DFT results

Compound  Symmetry  Functional  Result
Ga1 Ge1 N3 Zn1  C222₁  Boltzmann equation in the hybrid HSE06  share of the lattice thermal conductivity that is tunnelling between modes at 300 K by the Boltzmann equation in HSE06 0.50 %; ratio of the best direction's lattice thermal conductivity to the worst's at 300 K by the Boltzmann equation in HSE06 1.16; lattice thermal conductivity in HSE06 at 300 K in the worst direction 70.2 W/(m K); mean width of the phonons, as a share of their frequency, at 300 K by the Boltzmann equation in HSE06 0.45 %; mean lattice thermal conductivity at 300 K by the Boltzmann equation in HSE06 75.18 W/(m K)
CrF2  Pbca  Boltzmann equation in the hybrid HSE06  share of the lattice thermal conductivity that is tunnelling between modes at 300 K by the Boltzmann equation in HSE06 7.85 %; mean width of the phonons, as a share of their frequency, in HSE06 at 300 K 2.8 %
O5 Te2  C2/c  Boltzmann equation in the hybrid HSE06  share of the lattice thermal conductivity that is tunnelling between modes at 300 K by the Boltzmann equation in HSE06 6.19 %; ratio of the lattice thermal conductivity in HSE06 at 300 K in the best direction to that in the worst 3; lattice thermal conductivity in HSE06 at 300 K in the worst direction 2.97 W/(m K); mean width of the phonons, as a share of their frequency, in HSE06 at 300 K 2.3 %; mean lattice thermal conductivity at 300 K by the Boltzmann equation in HSE06 5.54 W/(m K)
lanthanum tungsten boride (LaWB₄)  Pbam  Boltzmann equation in the hybrid HSE06  share of the lattice thermal conductivity that is tunnelling between modes at 300 K by the Boltzmann equation in HSE06 1.81 %; mean width of the phonons, as a share of their frequency, at 300 K by the Boltzmann equation in HSE06 0.41 %
strontium hafnium oxide (Sr₂Hf₇O₁₆)  R3̄  Boltzmann equation in the hybrid HSE06  share of the lattice thermal conductivity that is tunnelling between modes at 300 K by the Boltzmann equation in HSE06 11.37 %; ratio of the best direction's lattice thermal conductivity to the worst's at 300 K by the Boltzmann equation in HSE06 1.18; lattice thermal conductivity in its worst direction at 300 K by the Boltzmann equation in HSE06 5.35 W/(m K); mean width of the phonons, as a share of their frequency, in HSE06 at 300 K 2.4 %; mean lattice thermal conductivity at 300 K by the Boltzmann equation in HSE06 5.66 W/(m K)
Ca3Ta2Nb4O12  Pmc21  Boltzmann equation in the hybrid HSE06  share of the lattice thermal conductivity that is tunnelling between modes at 300 K by the Boltzmann equation in HSE06 37.06 %; mean width of the phonons, as a share of their frequency, in HSE06 at 300 K 4.4 %
strontium iridium oxide (Sr₃IrO₆)  P2₁/c  Boltzmann equation in the hybrid HSE06  share of the lattice thermal conductivity that is tunnelling between modes at 300 K by the Boltzmann equation in HSE06 19.14 %; mean width of the phonons, as a share of their frequency, at 300 K by the Boltzmann equation in HSE06 3.78 %
F3 Mg1 O3 Sn1 V1  P2₁/c  Boltzmann equation in the hybrid HSE06  share of the lattice thermal conductivity that is tunnelling between modes at 300 K by the Boltzmann equation in HSE06 8.47 %; mean width of the phonons, as a share of their frequency, in HSE06 at 300 K 1.2 %